Compound  Space group  Functional  Result
TlCuS  P4/nmm  rVV10  elastic stiffness c44 6.49 GPa; ν (Hill average) 0.384
FeCo2Ni2  R-3m  MEAM (force field)  elastic stiffness c44 67.29 GPa; ν (Hill average) 0.321; polycrystalline longitudinal elastic wave velocity vl 5.923 km/s; aggregate shear-wave velocity VS 3.039 km/s; Debye temperature (elastic) 453.1 K
SrCaSi  P4/nmm  GGA-PBEsol  elastic stiffness c44 17.80 GPa; ν (Hill average) 0.252; polycrystalline longitudinal elastic wave velocity vl 4.662 km/s; aggregate shear-wave velocity VS 2.683 km/s; Debye temperature (elastic) 284.8 K
Sc4Ga2O  I4/mmm  SevenNet-l3i5 (machine-learned potential)  elastic stiffness c44 13.32 GPa; ν (Hill average) 0.364; polycrystalline longitudinal elastic wave velocity vl 5.373 km/s; aggregate shear-wave velocity VS 2.481 km/s; Debye temperature (elastic) 312.6 K
ZrWN2  P-6  PET-MAD-S 1.6 (machine-learned potential)  elastic stiffness c44 169.2 GPa; max. Γ phonon freq. (computed cell) 704.9 1/cm; ν (Hill average) 0.274; polycrystalline longitudinal elastic wave velocity vl 6.722 km/s; aggregate shear-wave velocity VS 3.749 km/s; Debye temperature (elastic) 546.3 K
LaScPt2Ge2  P-3m1  PET-OMAD-S (machine-learned potential)  elastic stiffness c44 39.97 GPa; ν (Hill average) 0.318; polycrystalline longitudinal elastic wave velocity vl 4.208 km/s; aggregate shear-wave velocity VS 2.173 km/s; Debye temperature (elastic) 269.7 K
Zr4Sb2AsP  P-3m1  PET-MAD-S 1.6 (machine-learned potential)  elastic stiffness c44 103.5 GPa; ν (Hill average) 0.274; polycrystalline longitudinal elastic wave velocity vl 5.226 km/s; aggregate shear-wave velocity VS 2.915 km/s; Debye temperature (elastic) 345.4 K
Ga2S2Te  I41md  PET-MAD-S 1.6 (machine-learned potential)  elastic stiffness c44 23.69 GPa; ν (Hill average) 0.209; polycrystalline longitudinal elastic wave velocity vl 3.816 km/s; aggregate shear-wave velocity VS 2.314 km/s; Debye temperature (elastic) 257.4 K
Co4NiCu  P3m1  EAM (force field)  elastic stiffness c44 57.56 GPa; ν (Hill average) 0.325; polycrystalline longitudinal elastic wave velocity vl 5.384 km/s; aggregate shear-wave velocity VS 2.740 km/s; Debye temperature (elastic) 408.5 K
BaMg2PtAu  I4mm  PET-MAD-S 1.6 (machine-learned potential)  elastic stiffness c44 26.10 GPa; ν (Hill average) 0.320; polycrystalline longitudinal elastic wave velocity vl 3.301 km/s; aggregate shear-wave velocity VS 1.698 km/s; Debye temperature (elastic) 196.4 K
CaAu2Al  P63/mmc  SevenNet-0 (machine-learned potential)  elastic stiffness c44 25.00 GPa; ν (Hill average) 0.346
FePd4  I4/m  MEAM (force field)  elastic stiffness c44 66.71 GPa; ν (Hill average) 0.382; polycrystalline longitudinal elastic wave velocity vl 4.614 km/s; aggregate shear-wave velocity VS 2.018 km/s; Debye temperature (elastic) 279.2 K